1. trigonal BaAl2V2O8 in P-3, on the lattice of BaAl2Zr2O8: HSE06 maximum site-projected spin moment 0.950 μ_B
2. Cu2NiSnO4 in P2/m, spins up-up-down-down: PBEsol maximum site-projected spin moment 1.490 μ_B, energy measured from the state obtained with initially parallel spins -8.228 meV per Ni atom